Computed values

B3LYP-D4/C-PCM with no outer waters predicts that [GeCl(OH)2]⁻ dissolved in water (trigonal pyramidal, S = 0) has a highest harmonic wavenumber of 3786 cm-1.

B3LYP-D4/C-PCM with no outer waters predicts that aqueous [Co(C2H3O2)2(H2O)4]⁺ (octahedral, singlet, ligand bound by 2 carboxyl O; ligand, in any protonation state: acetate) has a highest harmonic wavenumber of 3778 cm-1.

B3LYP-D4/C-PCM with no outer waters predicts that the [Cr(C3H4N2)2(H2O)4]³⁺ complex in water (octahedral, quartet, ligand bound by 2 ring N, protonated at ring N ×2; ligand, in any protonation state: pyrazole) has a highest harmonic wavenumber of 3788 cm-1.

B3LYP-D4/C-PCM with no outer waters predicts that [Mn(C2H7NO)(OH)(H2O)3]+ in aqueous media (octahedral, sextet, ligand bound by 1 alcohol OH and 1 amine N, protonated at coordinated alcohol O; ligand, in any protonation state: ethanolamine) has a highest harmonic wavenumber of 3835 cm-1.

B3LYP-D4/C-PCM with no outer waters predicts that aqueous-phase [Ru(NO3)2(OH)(H2O)3] (octahedral, doublet, ligand bound by 2 O; ligand, in any protonation state: nitrate) has a highest harmonic wavenumber of 3786 cm-1.

B3LYP-D4/C-PCM with no outer waters gives [La(SO4)2(H2O)7]⁻ dissolved in water (capped square antiprismatic, singlet, ligand bound by 2 sulfuryl O; ligand, in any protonation state: sulfate) a highest harmonic wavenumber of 3842 cm-1.

B3LYP-D4/C-PCM with no outer waters gives aqueous-phase [Mg(H3SiO4)(OH)(H2O)4] (octahedral, singlet, ligand bound by 1 O, protonated at O ×3; ligand, in any protonation state: silicate) a highest harmonic wavenumber of 3840 cm-1.

B3LYP-D4/C-PCM with no outer waters gives aqueous [Cu(C10H12N2O8)(OH)]³⁻ (distorted octahedral, doublet, ligand bound by 2 amine N and 3 carboxyl O; ligand, in any protonation state: ethylenediaminetetraacetate) a highest harmonic wavenumber of 3810 cm-1.